Simulation summary

With HSE06, we obtain for Ba replacing Rb in Cs3RbHg2Sn2 [Pm] (1-in-4 replacement) a calculated widest DOS gap near the Fermi level EF of 0.450 eV and a calculated ε(lowest unoccupied) − ε(highest occupied) of 0.000 eV.
Calculations on Sr2InSn [P21/m] with GGA-PBEsol yield a calculated band-gap energy of 0.00 eV.